Computed values

Task: estimate the GGA-PBE result for SrHfZn3CdSb4 (Pm, monoclinic) (remark: doubtful: it includes the strain energy of another functional's geometry).
Answer: ΔH_mix relative to SrHfZn4Sb4 (P2/m) and SrHfCd4Sb4 (P2/m) 3.518 meV atom⁻¹

Task: estimate the GGA-PBEsol result for the Al_Ga defect in LaPt3Ga2 (P6/mmm, hexagonal) (16.7% Al-doped) (remark: doubtful).
Answer: density of electronic states g(E) within roughly 0.4 eV on either side of the Fermi level 0.398 states/eV per atom

Task: estimate the GGA-PBE result for a sheet of Sb2TaNbS8 (remark: doubtful: the cell and its end members may not have kept one structure).
Answer: enthalpy of mixing from the two-dimensional end members SbNbS4 and SbTaS4 of the same structure type -0.775 meV atom⁻¹

Task: estimate the PBE+D3(BJ) result for ordered In0.5Ga0.5S (R3m, rhombohedral).
Answer: electron effective mass 0.16 mₑ